Computed values

## dissociation of adsorbed N₂H₄ into adsorbed NH₂NH and H on CH₂CHCH₂-precovered Ir(211) (1.8 CH₂CHCH₂ per nm²), periodic surface cell of 1.09 square nanometres
rev-vdW-DF2 results
remark: not checked against measurements
reaction energy (each species adsorbed separately): -0.71 eV

## surface reaction Al(CH₃)_ad → Al_ad + CH₃_ad on Pt(111)
optB88-vdW//rev-vdW-DF2 results
remark: this method puts whole depositions too far uphill
reaction energy (each species adsorbed separately): 0.58 eV

## reaction AlH2(hfac)* → AlH(hfac)* + H* on Al/Cu-terminated θ-CuAl2(101), hfac: hexafluoroacetylacetonate
RPBE//rev-vdW-DF2 results
remark: this method puts whole depositions too far uphill
reaction energy (each species adsorbed separately): -0.40 eV

## otherwise hydrogen-terminated Si(110) surface, reaction AsH2* + H* → AsH* + H2(g) (elimination from an adsorbed fragment; the group's H leaves with the other site's H) at two bonded surface atoms (Ge-AsH2 and Ge-H), computational cell spanning 1.25 nm^2
rev-vdW-DF2//r2SCAN+rVV10 results
remark: not checked against measurements
reaction energy (to the separated products, at the best site found): 1.16 eV